Computed values

CuSe3Br (Pmna) by DFT (r2SCAN) => formation energy -0.2 eV/atom
Na3CoGa3O8 (R-3m) by r2SCAN+U => formation energy -1.9 eV/atom
V5B2S (I4/mcm) by DFT (r2SCAN) => formation energy -0.8 eV/atom
InKFr2F6 (Fm-3m) by DFT (r2SCAN) => formation energy -3.0 eV/atom
PtNi3 (Imm2) by DFT (r2SCAN) => formation energy 0.0 eV/atom
GaZn6PdBa2 (R-3m) by DFT (r2SCAN) => formation energy -0.3 eV/atom
TaPu2Na3N6 (C2/m) by DFT (r2SCAN) => formation energy -1.0 eV/atom
Ir4Y3Ge13 (Pm-3n) by DFT (r2SCAN) => formation energy -0.5 eV/atom
Fe4CaAs3 (Pnma) by DFT (r2SCAN) => formation energy -0.4 eV/atom
SnHg2Cl6 (C2/c) by r2SCAN+rVV10 => formation energy -0.9 eV/atom
RhNbHf2 (P4/mmm) by DFT (r2SCAN) => formation energy -0.4 eV/atom
InSr2Ba (P4mm) by DFT (r2SCAN) => formation energy -0.3 eV/atom